Computed values

| compound | space group | system | theory | net magnetization [μB per atom] |
|---|---|---|---|---|
| CuAl2O4 spinel | - | -1% [001] uniaxial strain | DFT-HSE06 | 0.14 |
| Cr2Pd2AgAu3 | #69 | - | r²SCAN+rVV10 | 1.07 |
| HfCrNb2C4 | #12 | moments aligned ferromagnetically | DFT-PBEsol | 0.22 |
| VFeGaC | #186 | - | r²SCAN+rVV10 | 0.50 |